| crystal | space group | system | functional | result |
|---|---|---|---|---|
| tetragonal intermetallic Sc2RuBi | P4/mmm | Mn atom occupying a Sc lattice site (MnSc), on 1 of 16 sublattice sites | r²SCAN+rVV10 | electronic density of states near the Fermi level (within about 0.4 eV) 0.328 states/eV per atom; spin polarisation near the Fermi level 2.65 %; net spin magnetic moment per cell 4.776 μB; max. atomic spin moment ms 4.242 μB |
| tetragonal Pt3Al | P4/mbm | Rh atom occupying a Pt lattice site (RhPt) (site 3 of 3), on 1 of 24 sublattice sites | HISS | electronic density of states near the Fermi level (within about 0.4 eV) 0.384 states/eV per atom |
| rhombohedral intermetallic HfCoPtIn | R3m | neutral Hf-on-Co antisite defect (HfCo), 32-atom host supercell | PBEsol | electronic density of states near the Fermi level (within about 0.4 eV) 0.628 states/eV per atom; spin polarisation near the Fermi level 2.60 %; net spin magnetic moment per cell 3.256 μB; max. atomic spin moment ms 1.289 μB |
| monoclinic magnesium lanthanum copper silicide (MgLaCu2Si2) | C2/m | neutral La-site vacancy (VLa), 24-atom host supercell | HSE06 | electronic density of states near the Fermi level (within about 0.4 eV) 0.299 states/eV per atom |